Simulation summary

α-cristobalite SiO2(101) slab bearing 4.9 single silanols (≡Si-OH) per square nanometer of surface, band of the free O-H stretch of hydrogen-bonded OH2 bonded to La (one mode per cell) at the reacting site after the step La-O-H* + Hf(NMe2)4 → La-O-Hf(NMe2)3* + HNMe2 (earlier: LaCp3 binds at O-H and loses Cp as CpH, then H2O replaces the grafted group's Cp with OH, releasing CpH (twice)), cell covering 1.6 square nanometres
functional: r2SCAN+rVV10
remark: such values missed their lab check in r2SCAN+rVV10; other bonds also changed, which the equation doesn't show; the product may have lower forms; rough for a hydrogen-bonded group
fundamental frequency in the Morse oscillator model: 3657 1/cm

dissociation of adsorbed Si3H8 into adsorbed SiH3SiH2 and SiH3 on the Si-terminated (112) surface of tetragonal MoSi2 carrying 5.6 I atoms per nm², 1.24 nm² of surface per periodic cell
functional: r2SCAN+rVV10//rev-vdW-DF2
remark: the same calculation in rev-vdW-DF2 missed its lab check on clean surfaces' barriers; the barrier may be far too high, as the path may not begin at the reactant's lowest pose; the surface itself rearranges; the layer rearranges into a higher form than its reference, and a lower one may exist; the search may have missed a lower arrangement of the layer; only an estimate, as no saddle converged
E_TS − E(gas-phase reactant): 2.25 eV
ΔE_TS relative to the clean surface (gas-phase reference for both): 2.28 eV

Aurivillius-phase SrBi2Ta2O9 (space group Cmc21), Mo on Ta's site
functional: r2SCAN with HSE06 band edges
most positive stable charge state: 1 e
lowest stable charge state: -1 e

the reactant complex of the gas-phase ligand exchange Cu(hfac)(vtms) + BH3 → CuH(vtms) + BH2OC(CF3)(CHC(CF3)(O)), singlet; hfac: hexafluoroacetylacetonate, vtms: vinyltrimethylsilane, SiC5H12
functional: PBE0-D3(BJ)//ωB97X-D3(BJ)
remark: not checked against measurements
H − H(separated reactants) at 298 K: -55.7 kJ/mol

cubic diamond (C), Ge-vacancy complex (VC–GeC), charge -1, spin 1/2, about C2h symmetry, nucleus: C with 3 C at 1.50 to 1.53 Å and 1 Ge at 2.02 Å, with the most spin, mean of 4 alike
functional: PBEsol on HSE06 geometries
remark: not a gapped ground state in this method
A_iso(¹³C): 57.4 MHz
dipolar part of the ¹³C hyperfine interaction, (A∥ − A_iso)/2: 17.4 MHz
spin density integrated over the atom's Voronoi cell: 0.152 electrons

silicon vacancy near the interface between SiO2 and Si0.75Ge0.25(001) strained to the Si lattice, in the Si0.75Ge0.25, 5.0 Å away from interface 1, site bonded to 1 germanium and 3 silicon atoms
functional: TASK
remark: one site in one model; not converged with the cell's size; the same calculation in HSE06 missed its lab check
E_t − E_v (-1/-2), Si0.75Ge0.25: 0.54 eV

diamond cubic Si, Se–Ga complex (SeSi–GaSi), charge 0, spin 1/2, about C3v symmetry, nucleus: Si with 4 Si at 2.35 to 2.36 Å, 3.86 Å from the atom with the most spin, mean of 3 alike
functional: DD-PBE0 on HSE06 geometries
remark: probably depends on the cell's size; the isotropic part lacks core polarization
²⁹Si a_iso: -9.55 MHz
A_dip(²⁹Si) (A∥ = A_iso + 2A_dip): -0.64 MHz

Ta diffusion along the coincidence interface of Mo(110) with Ti-terminated TiN(111), matched at 14:13 surface cells, rotated by 0.8°, TiN strained by 0.2% and -2.7%
functional: RPBE
remark: the same calculation in r2SCAN missed its lab check; an idealized interface
activation energy for diffusion along [-111] (including any defect formation energy): 4.06 eV
activation energy for diffusion along [1-12] (including any defect formation energy): 4.06 eV
activation energy in the easiest direction minus the bulk value: 0.03 eV
difference between grain-boundary and bulk activation energies plus segregation energy (lowest-barrier direction): 0.12 eV

bare amorphous HfO2, Cl atom (in Cl3Hf; bonded to Hf; Cl-Hf 2.34 Å) of reacted HfCl4 (split into Cl3Hf (on Hf and O) and Cl (on Hf)), coverage 0.84 per nm²
functional: r2SCAN on r2SCAN+rVV10 geometries
remark: one small patch, and a learned potential made the glass; other products may be lower
Bader charge on Cl in the ground state: -0.62 e
final-state Bader charge of Cl, including the core-hole charge: 0.10 e
change in adsorbate Bader electron population from the ground state to the core-hole state (overestimates electron transfer): 0.20

CoSi2 (space group Fm-3m, no. 225), substitutional La on the Co site (LaCo)
functional: RPBE on r2SCAN geometries
remark: not checked against measurements
La impurity formation energy, referenced to bulk La and bulk Co: 4.65 eV

beta-Ga2O3 (space group C2/m), Ca on Ga's site next to In on Ga's site, charge 0, spin 1/2, on the Ga site with 6 O at a mean 2.00 Å and the Ga site with 6 O at a mean 2.00 Å, about C1 symmetry, nucleus: Ca with 6 O at 2.14 to 2.32 Å, part of the defect, 2.32 Å from the atom with the most spin
functional: r2SCAN on HSE06 geometries
remark: the isotropic part lacks core polarization
isotropic ⁴³Ca hyperfine coupling a: 2.63 MHz
anisotropic ⁴³Ca hyperfine constant b (A∥ = a + 2b): -0.30 MHz

TaN (space group P-62m, no. 189), vacancy-mediated Mn diffusion, Ta-site substitutional–vacancy pair, vacancy also on the Ta site
functional: r²SCAN
remark: this method missed its lab check; may not be converged with the cell's size
Q at fixed vacancy concentration: 4.35 eV

amorphous In-Ga-Zn-O (In:Ga:Zn = 3:2:1), H atom (neighbours Ga at 1.57 Å (which has 3 O), Zn at 1.95 Å (4 O); nearest O at 2.36 and 2.57 Å) at an O vacancy with one H 3.3 Å away (charge 0; as H on metal; the missing O was bonded to 1 Ga and 3 Zn; the metals nearest to the vacant site are Ga at 1.7 Å, In at 1.9 Å, Zn at 2.2 Å, Ga at 3.3 Å and In at 3.8 Å)
functional: HSE06 on r2SCAN geometries
remark: not checked against measurements; a learned potential made the glass; this form is never the stable one in HSE06
¹H isotropic hyperfine parameter a: 5.4 MHz
smallest-magnitude principal value of the ¹H hyperfine tensor: 4.0 MHz
principal ¹H hyperfine coupling constant of intermediate magnitude: 4.3 MHz
largest-magnitude eigenvalue of the ¹H hyperfine matrix: 8.0 MHz

Si on Ga's site near the interface of pseudomorphic Al0.25Ga0.75N on GaN(0001), 4.2 Å into the Al0.25Ga0.75N from interface 1, the Ga face, (0001), of GaN against Al0.25Ga0.75N
functional: HSE06
remark: one site in one model; shallow levels aren't counted
q (E_VBM ≤ E_F ≤ E_CBM, GaN): 1 e

CH3 adsorbed on the PF3-precovered Si-terminated NiSi2(111) surface (1.7 PF3/nm²), 1.15 nm² of surface per periodic cell
functional: RPBE//rev-vdW-DF2
remark: the same calculation in rev-vdW-DF2 missed its lab check on clean surfaces; an adsorbed state may be short-lived
adsorption energy (negative values indicate binding): -2.37 eV
ΔΔE_ads vs. clean surface (positive = weaker binding): -0.08 eV

HfZrO4 (space group Pc), Ti on Hf's site next to interstitial H, polar orthorhombic phase, Hf and Zr in alternate (001) planes, charge -2, spin 1/2, about C1 symmetry, nucleus: Ti with 7 O at 2.05 to 2.51 Å, part of the defect and with the most spin
functional: HSE06
remark: transition-metal guests' couplings missed their lab check; the orbital term is left out, and may be large
A_dip(⁴⁷Ti) (A∥ = A_iso + 2A_dip): 17.4 MHz

reaction [CH3][N]1[SiH2]2[N]([CH3])[C]12[CH3]* → cyclo[C(CH3)(NCH3)N(CH3)SiH2]* on Ni/Si-terminated NiSi(010) (axes b < a < c)
functional: rev-vdW-DF2
remark: further bonds break past the saddle
transition-state N–Si bond length for the bond being broken: 2.35 Å
imaginary frequency of the transition state (magnitude, rigid slab): 72 1/cm
total net Bader charge of the adsorbed species in the TS geometry: -0.93 e
zero-point energy correction to the forward activation energy: -0.03 eV

Zn_4 cluster on a 1T-PtSe2 monolayer, lowest total energy among the structures sampled, no cluster-surface reaction
functional: PBEsol
remark: the same calculation in r2SCAN+rVV10 missed its lab check; the flat form isn't level
per-atom dissociation energy of the supported cluster into isolated adatoms: 0.26 eV
energy cost of splitting off one atom as an isolated adatom: 0.50 eV
per-atom energy with the bulk metal as zero: 0.96 eV
per-atom atomization energy of the supported cluster, to free atoms and the bare surface: 0.62 eV
energy to split into supported clusters of 2 and 2 atoms: 0.58 eV

reaction in water of the HF2⁻ anion with the silicon nitride model compound Si(OH)3-NH2 to break the Si–N bond, 2 additional explicit H₂O, etchant at 1 mol L⁻¹, associative reaction path
functional: PBE0-D3(BJ)/SMD//B3LYP-D4
remark: this method missed its lab check
G_rel of the reactant complex (RC) at 25 °C, with the infinitely separated reactants set to zero: 6.6 kJ/mol
Gibbs free energy of the first transition state (Si-F bond formation) relative to the separated reactants at 25 °C: 39.5 kJ/mol
relative Gibbs energy of the intermediate adduct (25 °C, separated reactants taken as zero): -20.8 kJ/mol
Gibbs free energy of TS2 (Si–N bond cleavage) relative to the separated reactants at 25 °C: -7.5 kJ/mol
Gibbs free energy of the product complex relative to the separated reactants at 25 °C: -39.1 kJ/mol

hexagonal La2O3, H–H complex (H_i–H_i), charge 0, C2h symmetry, local vibrational mode: the 2nd highest of 4, mainly a rattling of the whole H2 molecule
functional: r²SCAN
harmonic wavenumber: 807 1/cm
harmonic LVM frequency ω after D substitution of both H atoms in the defect: 590 1/cm

zinc-blende InP (space group F-43m), Si on In's site next to a vacancy of In, charge -1, spin 1/2, about C1 symmetry, nucleus: P with 3 In at 2.55 to 2.56 Å, with the most spin
functional: DD-PBE0 on HSE06 geometries
remark: the isotropic part lacks core polarization
isotropic hfcc a(³¹P): 262 MHz
anisotropic part of the ³¹P hyperfine tensor, (A∥ − a_iso)/2: 217 MHz

amorphous In-Ga-Zn-O (In:Ga:Zn = 4:1:1), In atom (with a share of the trapped electrons; neighbours O at 2.10, 2.13, 2.30 and 2.34 Å; nearest metal In at 3.08 Å; 1.76 Å from the defect) at an O vacancy (charge 0; the missing O was bonded to 4 In; nearest metals In at 1.8 Å, In at 2.0 Å, In at 2.4 Å, In at 2.7 Å and In at 3.6 Å)
functional: HSE06 ΔSCF on r2SCAN geometries
remark: not checked against measurements; a learned potential made the glass; it may ionize in a larger cell
ΔBE(In 3d) relative to the In mean in the defect-free film: -0.67 eV

the aqueous cleavage of the Si-O bond of Si(OSiH3)2(NH2)-OSiH3 (a cluster model of silicon oxynitride) by H3PO4, 3 further explicit waters, etchant at 1 mol/L, associative path
functional: LC-ωPBE-D3(BJ)/SMD//B3LYP-D4
remark: this method missed its lab check
relative Gibbs energy of the intermediate adduct (25 °C, separated reactants taken as zero): -24.1 kJ/mol

amorphous In-Ga-Zn-O (In:Ga:Zn = 2:3:1), 12 O atoms (those within 4 Å of the defect) at interstitial H (charge -1; as H on metal; nearest metals In at 1.8 Å, Zn at 1.9 Å, Ga at 2.3 Å, In at 2.6 Å and In at 3.5 Å)
functional: r²SCAN
remark: not checked against measurements; a learned potential made the glass; usually not the lowest form at this charge; includes a lasting rearrangement of the glass; without the cell's charged background, about 0.2 eV higher per unit of positive charge
mean initial-state ΔE_B(O 1s) relative to the same atoms with no defect: -0.03 eV

CoSi (space group P213, no. 198), B diffusing interstitially, exposed to B2H6 and H2 at 1 bar each, extrapolated from infinite dilution, ignoring compound formation
functional: r2SCAN+rVV10 + harmonic transition-state theory on rescaled r2SCAN geometries and vibrations
remark: not checked against measurements
log10 permeability in atoms/(m·s) at 100 °C: -32.6
log10 permeability in atoms/(m·s) at 400 °C: -5.7
log10 permeability in atoms/(m·s) at 800 °C: 7.0

Si–Si bond cleavage in the silicon cluster model SiH3-SiH3 by HF in water, no-adduct direct mechanism, +1 explicit H2O, 1 M etchant
functional: ωB97M-V/C-PCM//B3LYP-D4
remark: this method missed its lab check
G_rel of the reactant complex (RC) at 25 °C, with the infinitely separated reactants set to zero: 29.7 kJ/mol
Gibbs free energy of the product complex relative to the separated reactants at 25 °C: -69.4 kJ/mol

rock salt MgO, vacancy–Sc complex (VO–ScMg), charge 0, spin 1/2, about C2v symmetry, nucleus: Sc with 5 O at 2.13 to 2.25 Å, part of the defect and with the most spin
functional: HSE06
spin density integrated over the atom's Voronoi cell: 0.668 electrons
site-projected net spin of s character (PAW sphere): 0.009 electrons
PAW-sphere p spin population of the atom: 0.014 electrons
d contribution to the site's PAW-sphere spin magnetisation: 0.611 electrons

amorphous In-Zn mixed oxide with a molar In-to-Zn ratio of 1:3, O atom (neighbours Zn at 1.90 Å (which has 4 O), Zn at 1.98 Å (4 O), Zn at 2.04 Å (4 O), Zn at 2.05 Å (5 O)), pristine, quenched model 5
functional: HSE06 ΔSCF on r2SCAN geometries
remark: not checked against measurements; a learned potential made the glass
ΔBE(O 1s) relative to the O mean in the defect-free film: -0.26 eV

H interstitial near the amorphous Al2O3/monolayer MoS2 interface, 0.4 Å into the monolayer MoS2 from interface 2, bonded to 1 S at charge +1, bonded to 1 S at charge -1
functional: HSE06+D3(BJ)
remark: one site in one model
net spin polarization N↑ − N↓ in charge state 0: 1 Bohr magnetons
shortest bond distance from the H atom, to a neighbouring S, charge state 0: 1.374 Å
IAO charge of the H atom, charge state 0: 0.10 e
largest local magnetic moment by Hirshfeld analysis, on Mo, charge state 0: 0.70 Bohr magnetons

amorphous In-Ga-Zn-O (In:Ga:Zn = 1:4:1), In atom (with a share of the trapped electrons; neighbours O at 2.14, 2.23, 2.35 and 2.62 Å; nearest metal Zn at 2.90 Å; 4.02 Å from the defect) at interstitial H (charge -1; as a hydroxyl; nearest metals Zn at 2.4 Å, Ga at 2.5 Å, In at 2.6 Å, Zn at 2.7 Å and Zn at 2.7 Å)
functional: r²SCAN
remark: such values missed their lab check, which had only other elements; a learned potential made the glass; it may ionize in a larger cell; metals trap two of the electrons, and in HSE06 such forms are almost never as stable as charge +1
¹¹⁵In nuclear quadrupole coupling constant (C_Q): -309 MHz
asymmetry parameter η of the electric field gradient tensor: 0.66

gaseous TiCl(OMe)2, name: chlorodimethoxotitanium
functional: binary-encounter-Bethe (BEB) theory on Hartree-Fock orbitals with an ωB97M-V threshold
remark: not checked against measurements
σ_ion (total, electron impact, 8 eV): 0.0102 Å²
σ_ion (total, electron impact, 10 eV): 0.134 Å²
σ_ion (total, electron impact, 12 eV): 0.278 Å²
σ_ion (total, electron impact, 15 eV): 1.73 Å²
σ_ion (total, electron impact, 20 eV): 4.70 Å²
σ_ion (total, electron impact, 30 eV): 9.35 Å²

zinc blende GaP, substitutional As on the Ga site (AsGa), spin state with total moment 0 μB for defect charge 0 and 1 μB for defect charge -1
functional: r²SCAN
remark: such energies were too low in their lab check
vertical defect-to-conduction-band transition energy, initial charge -1: 0.62 eV
vertical photoluminescence energy for hole capture at charge -1: 1.23 eV